Calculated properties

## Ta<sub>8</sub>Mo in I4/mmm, neutral interstitial H (H<sub>i</sub>), 27-atom cell
HSE results
D(E) averaged from about 0.4 eV below to about 0.4 eV above E<sub>F</sub>: 0.953 states/eV per atom

## MgFeIr<sub>2</sub> in P4/mmm, Ru incorporated on the Fe sublattice (Ru<sub>Fe</sub>), 1 in 8
MS1 results
D(E) averaged from about 0.4 eV below to about 0.4 eV above E<sub>F</sub>: 0.743 states/eV per atom
spin polarisation of the electronic states near the Fermi level: 6.85 %
total magnetic moment per cell: 1.583 μ_B
largest single-site spin moment (m<sub>max</sub>): 2.501 μ_B

## Au2InAl3 in P-4m2, neutral Au-on-In antisite, 24-atom cell
SCAN+rVV10 results
D(E) averaged from about 0.4 eV below to about 0.4 eV above E<sub>F</sub>: 0.308 states/eV per atom

## Ti<sub>4</sub>RuNi<sub>3</sub>Si<sub>4</sub> in Pm, neutral antisite Si on the Ti sublattice (Si<sub>Ti</sub>) (site 2 of 4), 24-atom cell
DFT-LDA results
D(E) averaged from about 0.4 eV below to about 0.4 eV above E<sub>F</sub>: 0.646 states/eV per atom

## Co<sub>2</sub>Hf<sub>3</sub>Si<sub>4</sub> in C2/m
r²SCAN results
D(E) averaged from about 0.4 eV below to about 0.4 eV above E<sub>F</sub>: 0.524 states/eV per atom

## Hf<sub>3</sub>Ru<sub>4</sub>Fe in P4/mmm, neutral antisite Hf on the Fe sublattice (Hf<sub>Fe</sub>), 32-atom cell
OFR2 results
D(E) averaged from about 0.4 eV below to about 0.4 eV above E<sub>F</sub>: 0.338 states/eV per atom
spin polarisation of the electronic states near the Fermi level: 4.34 %
total magnetic moment per cell: 13.13 μ_B
largest single-site spin moment (m<sub>max</sub>): 3.240 μ_B

## LaSc<sub>3</sub>I<sub>4</sub>Br<sub>4</sub> in Cm
vdW-DF-C09 results
D(E) averaged from about 0.4 eV below to about 0.4 eV above E<sub>F</sub>: 0.704 states/eV per atom

## YNi6Ge6 in P-31m, neutral Ni vacancy, 39-atom cell
GGA-PBEsol results
D(E) averaged from about 0.4 eV below to about 0.4 eV above E<sub>F</sub>: 0.539 states/eV per atom

## WCr<sub>4</sub>Al in F-43m
HISS results
D(E) averaged from about 0.4 eV below to about 0.4 eV above E<sub>F</sub>: 0.345 states/eV per atom

## MoSi<sub>5</sub>C<sub>6</sub> in P3m1
r2SCAN+SOC results
D(E) averaged from about 0.4 eV below to about 0.4 eV above E<sub>F</sub>: 0.170 states/eV per atom

## SrW<sub>4</sub>O<sub>12</sub> in Im-3m, neutral native W interstitial (W<sub>i</sub>), 34-atom cell
optB88-vdW results
remark: doubtful: the cell's symmetry or starting geometry may have kept it from a lower structure
D(E) averaged from about 0.4 eV below to about 0.4 eV above E<sub>F</sub>: 0.332 states/eV per atom

## Ti<sub>3</sub>RuCoCu in P4mm, vanadium incorporated on the Ti sublattice (next to 4 Co, 4 Ru and 6 Ti), 1 in 12
r²SCAN results
D(E) averaged from about 0.4 eV below to about 0.4 eV above E<sub>F</sub>: 0.743 states/eV per atom
spin polarisation of the electronic states near the Fermi level: 18.55 %
total magnetic moment per cell: 3.048 μ_B
largest single-site spin moment (m<sub>max</sub>): 1.367 μ_B

## TaMnNi<sub>14</sub> in P4/mmm
GGA-PBEsol results
D(E) averaged from about 0.4 eV below to about 0.4 eV above E<sub>F</sub>: 1.409 states/eV per atom
spin polarisation of the electronic states near the Fermi level: -26.62 %
largest single-site spin moment (m<sub>max</sub>): 2.995 μ_B

## NbRh in Pmma, Cd incorporated on the Rh sublattice (Cd<sub>Rh</sub>) (site 2 of 2), 16.7% Cd
DFT-LDA results
D(E) averaged from about 0.4 eV below to about 0.4 eV above E<sub>F</sub>: 0.814 states/eV per atom

## BaFe4Sb12 in Im-3, neutral Sb-on-Fe antisite, 34-atom cell
TM results
D(E) averaged from about 0.4 eV below to about 0.4 eV above E<sub>F</sub>: 0.364 states/eV per atom
spin polarisation of the electronic states near the Fermi level: -9.28 %
total magnetic moment per cell: 0.817 μ_B
largest single-site spin moment (m<sub>max</sub>): 0.228 μ_B

## La<sub>2</sub>GaAl<sub>4</sub>Si in Amm2
HSE12s results
remark: doubtful
D(E) averaged from about 0.4 eV below to about 0.4 eV above E<sub>F</sub>: 0.229 states/eV per atom
alloy formation enthalpy from the Amm2 parent compounds La<sub>2</sub>GaAl<sub>5</sub> and La<sub>2</sub>GaSi<sub>5</sub>: -32.57 meV per atom